First-principles data

| crystal | case | method | remark | solution energy, taking up monoclinic TaON and giving off monoclinic HfO2 [eV per Ta] | change in the vacuum level difference across the slab relative to the undoped slab (surface closer to the dopants minus surface farther away) [eV] |
|---|---|---|---|---|---|
| isolated slab with 6 metal-atom layers built from bulk P42/nmc Hf0.5Zr0.5O2 in the (101) orientation | indexed on a 3.6 × 3.6 × 5.2 Å cell, Hf and Zr in alternate planes, bare, doped with 1 Ta for Hf and 1 N for O per 45 Å² cell, dopants in the second cation layer | r²SCAN+rVV10 | not checked against measurements; the doped film is only metastable | 0.273 | -1.11 |